1. tetragonal tantalum phosphide [I41md], +3% biaxial strain in the (100) plane, other dimensions held: DFT-LDA spectral reflectance at 589 nm 47.46 %, 589 nm refractive index 4.030, extinction coefficient κ (λ = 589 nm) 2.320, 193 nm refractive index 2.324, extinction coefficient κ (λ = 193 nm) 2.748
2. tetragonal AuCu2GaS4 [I-42m], +2% biaxial strain in the (001) plane, other dimensions held: DFT (PBEsol) spectral reflectance at 589 nm 7.518 %, 589 nm refractive index 1.717, extinction coefficient κ (λ = 589 nm) 0.211, 193 nm refractive index 2.212, extinction coefficient κ (λ = 193 nm) 1.624
3. tetragonal ORbSi [I4/mmm]: r2SCAN meta-GGA spectral reflectance at 589 nm 46.13 %, 589 nm refractive index 2.291, extinction coefficient κ (λ = 589 nm) 2.486, 193 nm refractive index 0.813, extinction coefficient κ (λ = 193 nm) 0.675
4. tetragonal CoGe2Ni3 [P4mm]: r2SCAN meta-GGA spectral reflectance at 589 nm 54.39 %, 589 nm refractive index 3.386, extinction coefficient κ (λ = 589 nm) 3.234, 193 nm refractive index 1.412, extinction coefficient κ (λ = 193 nm) 2.110
5. tetragonal Au5Hf3 [P4/mmm]: DFT (PBEsol) spectral reflectance at 589 nm 47.31 %, 589 nm refractive index 3.389, extinction coefficient κ (λ = 589 nm) 2.543, 193 nm refractive index 1.689, extinction coefficient κ (λ = 193 nm) 2.480
6. PdPt2AgO6 [Cmmm]: SCAN spectral reflectance at 589 nm 35.12 %, 589 nm refractive index 3.380, extinction coefficient κ (λ = 589 nm) 1.286, 193 nm refractive index 1.606, extinction coefficient κ (λ = 193 nm) 1.675
7. Hf2VPb [P4/mmm]: revTPSS spectral reflectance at 589 nm 47.60 %, 589 nm refractive index 3.648, extinction coefficient κ (λ = 589 nm) 2.498, 193 nm refractive index 1.129, extinction coefficient κ (λ = 193 nm) 2.313
8. rhombohedral ordered LaAl0.5In0.5O3 [R-3]: G0W0+BSE spectral reflectance at 589 nm 13.07 %, 589 nm refractive index 2.133
9. orthorhombic Al6CuIr2Ni [Amm2]: BEEF-vdW spectral reflectance at 589 nm 45.58 %, 589 nm refractive index 3.177, extinction coefficient κ (λ = 589 nm) 2.430, 193 nm refractive index 1.857, extinction coefficient κ (λ = 193 nm) 2.520
10. monoclinic Al3Au4Ba3Cd [Cm]: DFT (PBEsol) spectral reflectance at 589 nm 54.39 %, 589 nm refractive index 2.597, extinction coefficient κ (λ = 589 nm) 3.137, 193 nm refractive index 0.870, extinction coefficient κ (λ = 193 nm) 1.488
11. cubic Lu3Sb4Sc [Pm-3m], +3% uniaxial strain along [111], other dimensions held: r2SCAN meta-GGA spectral reflectance at 589 nm 41.48 %, 589 nm refractive index 3.680, 193 nm refractive index 1.512, extinction coefficient κ (λ = 193 nm) 1.936
12. hexagonal C2GaNb4Pb [P-6m2]: DFT (PBEsol) spectral reflectance at 589 nm 48.65 %, 589 nm refractive index 3.438, extinction coefficient κ (λ = 589 nm) 2.662, 193 nm refractive index 1.755, extinction coefficient κ (λ = 193 nm) 2.447
13. monoclinic Ag2AsO4Y [P2/m], on the lattice of Na2YAsO4: DFT (PBEsol) spectral reflectance at 589 nm 27.31 %, 589 nm refractive index 2.583, extinction coefficient κ (λ = 589 nm) 1.173, 193 nm refractive index 2.018, extinction coefficient κ (λ = 193 nm) 1.403
14. orthorhombic Ba2CuO3 [Immm], +1.2% biaxial strain in the (001) plane: r2SCAN meta-GGA spectral reflectance at 589 nm 12.71 %, 589 nm refractive index 2.091, extinction coefficient κ (λ = 589 nm) 0.166, 193 nm refractive index 2.091, extinction coefficient κ (λ = 193 nm) 0.613
15. Pd3ZnO6 [Cmmm], -1.5% uniaxial strain along [010]: mBJ spectral reflectance at 589 nm 37.07 %, 589 nm refractive index 4.009, extinction coefficient κ (λ = 589 nm) 0.625, 193 nm refractive index 1.504, extinction coefficient κ (λ = 193 nm) 1.363
16. monoclinic Cu2O3SeV [Cm]: rev-vdW-DF2 spectral reflectance at 589 nm 25.06 %, 589 nm refractive index 2.653, extinction coefficient κ (λ = 589 nm) 0.903, 193 nm refractive index 1.759, extinction coefficient κ (λ = 193 nm) 1.224
17. orthorhombic ordered Cd0.2Hg0.6Mg0.2Se [Imm2], at 1.5 GPa: B3LYP spectral reflectance at 589 nm 24.08 %, 589 nm refractive index 2.826, 193 nm refractive index 2.391, extinction coefficient κ (λ = 193 nm) 1.472
18. InB2 [P6/mmm]: WC spectral reflectance at 589 nm 94.56 %, extinction coefficient κ (λ = 589 nm) 5.449, 193 nm refractive index 2.496, extinction coefficient κ (λ = 193 nm) 2.858
19. hexagonal Cu2PbZr [P63/mmc], on the lattice of ZrCu2Sn: r2SCAN meta-GGA spectral reflectance at 589 nm 53.63 %, 589 nm refractive index 4.771, extinction coefficient κ (λ = 589 nm) 2.801, 193 nm refractive index 1.377, extinction coefficient κ (λ = 193 nm) 2.386
20. tetragonal Ag8Ni [I4/mmm]: SG4 spectral reflectance at 589 nm 82.13 %, 589 nm refractive index 0.886, extinction coefficient κ (λ = 589 nm) 4.033, 193 nm refractive index 0.952, extinction coefficient κ (λ = 193 nm) 1.369
21. rhombohedral Ba2Ge3H3In3Sr [R3], on the lattice of Ba2SrIn3Sn3H3: HSE12 spectral reflectance at 589 nm 45.02 %, 589 nm refractive index 4.622, extinction coefficient κ (λ = 589 nm) 1.421, 193 nm refractive index 0.819, extinction coefficient κ (λ = 193 nm) 1.748
22. tetragonal Cl2I2K2Mg [I4/mmm], at 1 GPa: G0W0+BSE spectral reflectance at 589 nm 9.117 %, 589 nm refractive index 1.865
23. tetragonal Al2Co3Ga [I4/mmm], I4/mmm order with 56% unlike pairs: r2SCAN meta-GGA spectral reflectance at 589 nm 48.60 %, 589 nm refractive index 2.677, extinction coefficient κ (λ = 589 nm) 2.704, 193 nm refractive index 2.664, extinction coefficient κ (λ = 193 nm) 2.054
24. orthorhombic lead diselenide [Pbcn]: DFT (PBEsol) spectral reflectance at 589 nm 40.12 %, 589 nm refractive index 3.603, 193 nm refractive index 0.838, extinction coefficient κ (λ = 193 nm) 1.706
25. orthorhombic Ge2PbSSe2 [Imm2], at 6 GPa: DFT (PBEsol) spectral reflectance at 589 nm 65.06 %, extinction coefficient κ (λ = 589 nm) 4.544, 193 nm refractive index 1.132, extinction coefficient κ (λ = 193 nm) 1.802
26. tetragonal HfNbPb2Se6 [P4/mmm]: optB86b-vdW spectral reflectance at 589 nm 48.44 %, 589 nm refractive index 2.891, extinction coefficient κ (λ = 589 nm) 2.699, 193 nm refractive index 1.235, extinction coefficient κ (λ = 193 nm) 1.457
27. rhombohedral AgMg4Pd2Pt [R-3m]: SCAN spectral reflectance at 589 nm 69.13 %, 589 nm refractive index 1.248, extinction coefficient κ (λ = 589 nm) 3.334, 193 nm refractive index 1.005, extinction coefficient κ (λ = 193 nm) 1.305
28. orthorhombic ordered Cd0.5Zn0.5CuO2 [Pmmm]: rev-vdW-DF2 spectral reflectance at 589 nm 22.79 %, 589 nm refractive index 1.914, extinction coefficient κ (λ = 589 nm) 1.194, 193 nm refractive index 1.325, extinction coefficient κ (λ = 193 nm) 1.248
29. tetragonal ordered Hf0.5Zr0.5PtPd2 [P4/mmm]: TM spectral reflectance at 589 nm 62.77 %, 589 nm refractive index 5.845, extinction coefficient κ (λ = 589 nm) 3.993, 193 nm refractive index 1.143, extinction coefficient κ (λ = 193 nm) 2.181
30. YLuN2 [P-3m1], at 4 GPa: DFT (PBEsol) spectral reflectance at 589 nm 28.97 %, 589 nm refractive index 2.857, 193 nm refractive index 2.434, extinction coefficient κ (λ = 193 nm) 1.150
31. trigonal ordered Ga1.5Al1.5N2As [P3m1]: r2SCAN meta-GGA (remark: doubtful) spectral reflectance at 589 nm 15.89 %, 589 nm refractive index 2.310, extinction coefficient κ (λ = 589 nm) 0.172
32. tetragonal strontium stannate, at 1.5 GPa: HSE06+BSE spectral reflectance at 589 nm 11.54 %, 589 nm refractive index 2.029